isolated slab with 8 metal-atom layers built from bulk P21/c Hf₀.₅Zr₀.₅O₂ in the (110) orientation, Hf and Zr in alternate planes, at -1.5% biaxial strain, bare / PBEsol on r2SCAN+rVV10 geometries (remark: not checked against measurements) / γ_surf (mean of both faces, relative to the equally strained crystal) 1.51 J/m² / E − E_bulk(monoclinic P21/c, unstrained) 453.3 meV per cation / excess energy of the equally strained parent bulk over the zero-strain bulk monoclinic polymorph (P21/c) 15.8 meV per cation / size of the vacuum-level shift from one face to the other 0.05 eV
a free-standing (001) film of 4 cation layers cut from monoclinic (P21/c) ZrO2, with 2 H2O taken up on each face per 27 Å² cell / PBEsol on r2SCAN+rVV10 geometries (remark: the same calculation in r2SCAN+rVV10 missed its lab check) / γ_surf (mean of both faces, relative to the crystal and free H2O at 0 K) -0.13 J/m² / ΔE per adsorbed H₂O with respect to the clean film (negative when adsorption is favored) -1.388 eV
freestanding HfO₂ membrane with (101) faces and 4 cation layers, derived from the polar oIII polymorph (Pca2_1), polar axis c, 1×2 cell, with 1 × (O²⁻ added on the positive face and O²⁻ taken off on the negative face) per 73 Å² cell / LDA on r2SCAN+rVV10 geometries (remark: not checked against measurements; it may have no barrier to the lower form; only metastable) / γ_surf (mean of both faces) 2.00 J/m² / relative energy with the bulk monoclinic (P21/c) phase set to zero 1185.0 meV per cation / energy change ΔE on adding charges to the faces of the bare film, per pair (negative if exothermic) -0.165 eV / vacuum level difference between the polar faces (positive minus negative) 0.00 eV